First-principles data

| formula | space group | case | method | substitutional energy [eV] |
|---|---|---|---|---|
| NiAs-type ScTe | - | Cd substitutional on Sc (CdSc), substituted fraction x = 1/24 | PBEsol | 2.1 |
| InSeO3F | P21/m | As substitutional on O (AsO) (2-fold site), substituted fraction x = 1/12 | r²SCAN | 4.7 |